Computed values

According to transition-state theory on rev-vdW-DF2//r2SCAN+rVV10 (no better than guessing on published processes), the initial uptake of (cyclopentadienyl)tris(dimethylamido)hafnium after the inhibitor N,N-dimethylaniline (100 Pa; a full layer wherever it stays) on bare W(110) surface relative to amorphous SiO2 with 4.1 OH nm⁻² (10 Pa precursor partial pressure) (remark: this method missed its lab check on sticking probabilities; first steps on ideal surfaces, not a film's selectivity; one patch of a glass that a learned potential made; the slab has a lower form; this approach missed its lab check on selectivity; uptake on W(110) is rough) has a log10 of the W(110)/SiO2 uptake rate ratio at 150 °C of -20.3, a log10 of the W(110)/SiO2 uptake rate ratio at 250 °C of -18.5 and a log10 of the W(110)/SiO2 uptake rate ratio at 350 °C of -17.3.